Simulation summary

r2SCAN with HSE06 band edges run on larnite (Ca2SiO4), Si vacancy (remark: further charges may be stable) finished: transition level above valence band (+2/+1) = 1.35 eV, transition level below conduction band (+2/+1) = 5.29 eV, transition level above valence band (+1/0) = 1.69 eV, transition level below conduction band (+1/0) = 4.96 eV, transition level above valence band (0/-2) = 2.62 eV, transition level below conduction band (0/-2) = 4.02 eV
r2SCAN with HSE06 band edges run on BiCdS2Br (C2/m, #12), Bi vacancy, growth conditions most conducive to defect formation finished: formation energy with Fermi level in mid gap = 2.35 eV